Within r2SCAN+rVV10 with HSE06 band edges, the cubic PbTe (111)/trigonal Mg3Sb2 (0001) interface is found to have an Ev(PbTe) - Ev(Mg3Sb2) of 0.14 eV.
Within r2SCAN+rVV10, Pm-3m ScPt3(110) on Fm-3m CdO(100) (remark: this method failed a lab check: work of separation) is found to have a work of separation (WoS) of 1.94 J m⁻².
Within r2SCAN+rVV10, Cmce Ga(001) on P63mc ZnS(0001)A [4H polytype] is found to have a shortest film–substrate distance of 2.32 angstrom and an interface dipole potential of -0.98 eV.
Within r2SCAN+rVV10, I4/mmm HfH2(101) on F-43m AlSb(110) is found to have a shortest film–substrate distance of 2.19 angstrom and an interface dipole potential of -0.64 eV.
BeCu deposited on GaAs (110) was studied in r2SCAN with HSE06 band edges (remark: this method failed its lab check), where its φBn equals 0.59 eV and its φBp equals 0.63 eV.
the cubic SiGe (110)/tetragonal CuInS2 (110) interface was studied in HSE (remark: not checked against measurements), where its Ev(SiGe) - Ev(CuInS2) equals 0.93 eV and its Ec(SiGe) - Ec(CuInS2) equals 0.76 eV.
Pnma Ba3GeO(010) on Ia-3 Lu2O3(100) was studied in r2SCAN+rVV10 with HSE06 band edges, where its Ev(Ba3GeO) - Ev(Lu2O3) equals 4.29 eV and its Ec(Ba3GeO) - Ec(Lu2O3) equals -0.84 eV.
the tetragonal TlAlF4 (001)/hexagonal AlN (11-20) interface was studied in r2SCAN+rVV10 with HSE06 band edges, where its Ev(TlAlF4) - Ev(AlN) equals -0.44 eV and its Ec(TlAlF4) - Ec(AlN) equals -0.82 eV.
Within r2SCAN with hybrid band edges, amorphous Hf0.8Al0.2O1.9 on Si3Ge (remark: a learned potential made the glass; this method failed its lab check) is found to have a conduction-edge offset (Hf0.8Al0.2O1.9 minus Si3Ge) of 1.538 eV and a valence-edge offset (barrier for holes from Si3Ge into Hf0.8Al0.2O1.9) of 3.936 eV.
a tetragonal HfH2 (101)/monoclinic Nb2O5 (001) stack was studied in r2SCAN+rVV10 (remark: this method failed a lab check: work of separation), where its work of separation (WoS) equals 1.47 J m⁻².
Within HSE, the Si0.75Ge0.25/Si(110) heterojunction with B on an interfacial Ge or Si site (1.19×10¹⁴ cm⁻²) (remark: the alloy is an ordered stand-in) is found to have a segregation energy from bulk Si of -0.13 eV, an energy of segregation to the interface from within Si0.75Ge0.25 of 0.05 eV and a partition energy in Si0.75Ge0.25 relative to Si of -0.18 eV.
the cubic Ge (111)/cubic PbF2 (111) interface was studied in r2SCAN+rVV10 with HSE06 band edges, where its Ev(Ge) - Ev(PbF2) equals 2.54 eV.